Within DFT (PBEsol), InVO₄-III is found to have a G_VRH of 42.01 GPa, a Hill-averaged Young's modulus of 107.7 GPa, a ν_VRH of 0.281, a polycrystalline longitudinal sound velocity of 5.429 km s⁻¹ and a transverse elastic wave velocity in the polycrystal of 2.994 km s⁻¹. HfCr4Ga3 in P4/mmm was studied in r2SCAN meta-GGA, where its bulk elastic modulus equals 102 GPa.